Computed values

K on W's site in amorphous WSi2, mean over sites
functional: r²SCAN
remark: not checked against measurements; a learned potential made the glass; only 2 sites gave a value; sites were chosen for an easy hop of the host's atom
barrier to jump into a neighbouring W vacancy: 1.32 eV

vanadium in place of an tungsten atom in amorphous Ta₄₀W₃₅Si₂₅, unweighted average over sites
functional: r²SCAN
remark: not checked against measurements; a learned potential made the glass; the electronic state varies in some hops; only 2 sites gave a value; sites were chosen for an easy hop of the host's atom
barrier to jump into a neighbouring W vacancy: 1.30 eV
ΔQ relative to W self-diffusion (ΔEm − Eb, vacancy mechanism, Eb > 0 for attraction): -0.29 eV

Sb on W's site in amorphous W64B20N16, mean over sites
functional: RPBE on r2SCAN geometries
remark: not checked against measurements; a learned potential made the glass; other atoms move most in some hops; some hops don't start from their lowest state; only 2 sites gave a value; sites were chosen for an easy hop of the host's atom
barrier to jump into a neighbouring W vacancy: 0.14 eV